First-principles data

Within PBE, Pb3WO5BrCl (Cmcm) ((010) plane strained biaxially by -1%) (remark: doubtful) is found to have an average electron effective mass of 1.72 m_0.
Sc4SiO8 (C2/m) (at 1.5 GPa) was studied in mBJ, where its average electron effective mass equals 2.92 m_0.
rock-salt potassium fluoride was studied in PBEsol, where its average electron effective mass equals 0.54 m_0.
ordered Sn0.5Si0.5O2 (Imm2) was studied in PBEsol, where its average electron effective mass equals 0.73 m_0.
ordered In0.25Ga0.75Te0.25Se0.75 (P3m1) was studied in PBEsol+D3(BJ), where its average electron effective mass equals 0.07 m_0.
GaSc5N6 (Amm2) was studied in r2SCAN, where its average electron effective mass equals 0.52 m_0.
BaPbZr2O6 (P4/mmm) was studied in GLLB-SC, where its average electron effective mass equals 0.79 m_0.
Within PBE, Ruddlesden-Popper distrontium titanate ((110) plane strained biaxially by -1%) (remark: doubtful) is found to have an average electron effective mass of 0.63 m_0.